Computed values

compound & symmetry & system & functional & remark & result & observed \\
\hline
BiAcTe$_4$ & P4/nmm & - & r2SCAN+rVV10 & - & computed VBM–CBM gap 0.00 eV & - \\
Bi$_2$CaLiI & P4/nmm & - & r2SCAN+rVV10, for the best-conducting or the mean polarisation & - & lowest plasmon energy (best-conducting or mean polarization) 14.44 eV & - \\
cubic perovskite PaRbO$_3$ & - & without spin polarization & r2SCAN+rVV10 & - & volumetric mass density 7.26 g/cm3; cohesive energy E$_c$ 6.64 eV atom⁻¹ & - \\
GaAlAs2 & P-4m2 & - & r2SCAN+rVV10 & - & lowest zone-centre optical mode frequency 75 1/cm; top of the phonon spectrum at Γ with the LO–TO correction applied 398 1/cm & - \\
alpha-aluminum orthophosphate & - & - & r2SCAN & - & computed smallest direct gap 6.61 eV & - \\
PdK$_2$IF$_3$ & Amm2 & - & HSE06 & - & computed smallest direct gap 1.58 eV & - \\
TaI$_2$Cl$_2$ & Immm & - & r2SCAN+rVV10 & - & computed Kane energy at the minimum direct band gap 0.04 eV & - \\
Cu2ZrBr6 & R-3 & - & r2SCAN+rVV10 & - & DOS effective mass of electrons m$_{de}$ 6.45 m₀; effective electron mass m$_n$* in the direction of lowest mass 1.34 m₀; largest principal value of the conduction-band effective mass tensor 24.62 m₀; splitting between the lowest and next conduction bands at the conduction band minimum 0.26 eV; density of states effective mass of holes m$_{dh}$ 6.47 m₀; lowest hole effective mass in any crystal direction 1.67 m₀ & - \\
Sc2In6SnC & R-3m & - & r2SCAN & - & formation energy from the elements -0.24 eV atom⁻¹ & - \\
zinc-blende BeS & F-43m & - & a calculation of effective masses (r2SCAN on HSE06's structure, without spin-orbit coupling) & - & average hole effective mass 0.67 m₀; DOS effective mass of electrons m$_{de}$ 0.84 m₀; effective electron mass m$_n$* in the direction of lowest mass 0.37 m₀; largest principal value of the conduction-band effective mass tensor 0.37 m₀; splitting between the lowest and next conduction bands at the conduction band minimum 1.79 eV; density of states effective mass of holes m$_{dh}$ 2.26 m₀ & - \\
rubidium bichromate (Rb$_2$Cr$_2$O$_7$) & C2/c & - & r2SCAN+rVV10 & - & volumetric mass density 3.44 g/cm3; energy above the convex hull of competing phases -28 meV atom⁻¹; cohesive energy E$_c$ 4.71 eV atom⁻¹ & Rb2Cr2O7 (triclinic, P-1): density = 3.125 g/cm³ \\
ZrRb$_2$As$_2$ & P$\bar{3}$m1 & - & HSE06 & - & computed VBM–CBM gap 0.00 eV & - \\
CaYPd4Au2 & I4/mmm & - & phonons alone in r2SCAN, at 300 K & - & electron MFP at 300 K from r²SCAN 46.3 nm & - \\
Co$_2$ZrSi$_2$ & I4/mmm & - & phonons alone in PBEsol, at 300 K & - & electron mean free path λ (300 K) 10.7 nm & - \\
Chevrel Mo$_6$LiS$_8$ & - & wavelength: 555, thickness: 200 & PBEsol, for the best-conducting or the mean polarisation & above a zero of ε1 at 0.87 eV that is too damped to count & lowest plasmon energy (best-conducting or mean polarization) 21.80 eV & - \\
BeRb$_2$SiO$_4$ & F$\bar{4}$3m & - & r2SCAN & - & mean atomic volume 13.4 Å³ per atom & - \\